DFT results

| crystal | space group | case | theory | remark | EA [eV] |
|---|---|---|---|---|---|
| ZrTeSe4 | C2/m, #12 | atomically thin sheet, 2-layer | rVV10 | - | 4.96 |
| Ga6Se5S | - | atomically thin sheet | r2SCAN+D3(BJ)-ATM | doubtful | 3.61 |
| SrAg2GeS4 | I222 | (001) surface, 3.8 Å film | r2SCAN+SOC | - | 3.46 |
| CuFrO | Cmcm, #63 | (100) surface plane, thickness t = 15.2 Å | PBEsol | - | 1.81 |